Computed values

Within r²SCAN+rVV10, the band of the antisymmetric C-H stretch of CH3 bonded to N (the higher in wavenumber of 2 such; 9 modes per cell) at the reacting site after the step Zn-O-H* + Hf(NMe2)4 → Zn-O-Hf(NMe2)3* + HNMe2 (earlier: ZnMe2 binds at O-H and loses Me as CH4, then H2O replaces the grafted group's Me with OH, releasing CH4) on Q³ α-cristobalite SiO$_{2}$(101) surface (4.9 SiOH nm⁻²) (1.6 nm² per periodic cell) (remark: not checked against measurements; the product may have lower forms) is found to have an infrared intensity (per cell, field normal to the surface) of 65 km/mol.
The band of the Si-Si stretch of SiH bonded to two Cl and Si (mixed with the symmetric Si-Cl stretch of Cl bonded to Si; motion of the slab's own bonds; one mode per cell) at the reacting site after the step SiH2Cl2(g) → SiHCl2* + H* (at an adatom and the nearest rest atom (bare Si and bare Si)) on clean Si(111)-2 × 2 bearing adatoms (1.5 nm² per periodic cell) was studied in rev-vdW-DF2 (remark: not checked against measurements; the product may have lower forms; less sure, as it couples to atoms that were held), where its infrared intensity (per cell, field normal to the surface) equals 16 km/mol.
Within DFT-PBEsol, the band of the C-H stretch of CH3 bonded to Si (one mode per cell) at the reacting site after the step SiMe2(NMe2)2 → SiMe2(NMe2)* + NMe2* on pristine m-HfO$_{2}$($\bar{1}$11) surface (1.3 nm² per periodic cell) (remark: not checked against measurements; the product may have lower forms) is found to have an infrared intensity (per cell, field normal to the surface) of 0.2 km/mol.
The band of the Ru-O stretch of O bonded to Mo and Ru (the lower in wavenumber of 2 such; one mode per cell) at the reacting site before the step MoO2Cl* → MoO2* + Cl* (earlier: MoO2Cl2 dissociates at its bond to Cl) on uncovered (0001) face of ruthenium (1.0 nm² per periodic cell) was studied in r²SCAN+rVV10 (remark: not checked against measurements), where its infrared intensity (per cell, field normal to the surface) equals 0.5 km/mol.
The band of the Ga-O stretch of OH bonded to Ga (mixed with the bend of OH bonded to two Zn; the lower in wavenumber of 2 such; 2 modes per cell) at the reacting site before the step O-H* + WF6 → O-WF5* + HF on amorphous InGaZnO$_{4}$ with 6.9 OH/nm² (1.2 nm² per periodic cell) was studied in rev-vdW-DF2 (remark: not checked against measurements; one small patch, and a learned potential made the glass), where its infrared intensity (per cell, field normal to the surface) equals 12 km/mol.
Within DFT-PBEsol, the band of the antisymmetric deformation of CH3 bonded to C (4 modes per cell) at the reacting site after the step AlMe2(OiPr) → AlMe(OiPr)* + Me* on bare Mo(110) (1.1 nm² cell) (remark: not checked against measurements; the product may have lower forms) is found to have an infrared intensity (per cell, field normal to the surface) of 5.8 km/mol.
The band of the antisymmetric N-H stretch of weakly hydrogen-bonded NH2 bonded to Si (4 modes per cell) at the reacting site before the step Ru(chd)(CO)3 → Ru(chd)(CO)2* + CO (chd = 1,3-cyclohexadiene) on β-Si$_{3}$N$_{4}$(0001) covered with NH$_{2}$ (6.0 nm⁻²) and NH (6.0 nm⁻²) (1.5 nm² per periodic cell) was studied in DFT-PBEsol (remark: not checked against measurements), where its infrared intensity (per cell, field normal to the surface) equals 30 km/mol.
Within r²SCAN+rVV10, the band of the antisymmetric Si-C stretch of CH3 bonded to Si (mixed with the rock of CH3 bonded to Si; 2 modes per cell) at the reacting site after the step Ge-H* + SiMe3(NMe2) → Ge-SiMe3* + HNMe2 on Ge(111), with one H on each top Ge atom (1.2 nm² cell) (remark: not checked against measurements; the product may have lower forms) is found to have an infrared intensity (per cell, field normal to the surface) of 0.0 km/mol.
Within rev-vdW-DF2, the band of the rock of CH3 bonded to Si (the 2nd highest in wavenumber of 3 such; 2 modes per cell) at the reacting site before the step O-SiMe3* + ZnEt2 → O-ZnEt* + SiMe3Et (earlier: SiMe3(NMe2) binds at O-H and loses NMe2 as HNMe2) on hydroxylated α-Al2O3(0001), with 15.3 bridging OH per nm² (1.4 nm² cell) (remark: not checked against measurements) is found to have an infrared intensity (per cell, field normal to the surface) of 1.3 km/mol.